Computed values

GGA-PBEsol run on α-quartz SiO2(0001) with 9.7 geminal SiOH/nm², band of the O-H stretch of hydrogen-bonded OH bonded to Si (3 modes per cell) at the reacting site after the step O-H* + HfCl4 → O-HfCl3* + HCl, 1.4 nm² cell (remark: not checked against measurements; the product may have lower forms; rough, from few k-points) finished: infrared intensity per cell, sum of the two in-plane polarizations = 7500 km/mol
r2SCAN+rVV10 run on (001) face of silicon (2×1 structure, rest of the surface covered with H), band of the antisymmetric Si-H stretch of SiH3 bonded to Ge (2 modes per cell) at the reacting site after the step SiH3CH3(g) → SiH3* + CH3* (at the two atoms of one dimer (bare Ge and bare Ge)), 2.4 nm² cell (remark: not checked against measurements; the product may have lower forms) finished: absolute IR intensity A per cell (E-field perpendicular to the surface) = 1.0 km/mol
GGA-PBEsol run on amorphous InGaZnO4 slab bearing 6.9 OH per square nanometer of surface, band of the O-H stretch of OH bonded to Ga (one mode per cell) at the reacting site after the step O-SiH3* + H2O → O-SiH2(OH)* + H2 (earlier: SiH3(NiPr2) binds at O-H and loses NiPr2 as HNiPr2), 1.2 nm² cell (remark: not checked against measurements; one small patch, and a learned potential made the glass; the product may have lower forms) finished: absolute IR intensity A per cell (E-field perpendicular to the surface) = 2.5 km/mol
rev-vdW-DF2 run on (0001) surface of β-Si3N4 bearing 6.0 NH2 and 6.0 NH per square nanometer, band of the rock of CH3 bonded to N (the 2nd highest in wavenumber of 3 such; one mode per cell) at the reacting site after the step N-H* + Mo(NtBu)2(NMe2)2 → N-Mo(NtBu)2(NMe2)* + HNMe2, 1.5 nm² cell (remark: not checked against measurements; the product may have lower forms) finished: absolute IR intensity A per cell (E-field perpendicular to the surface) = 2.8 km/mol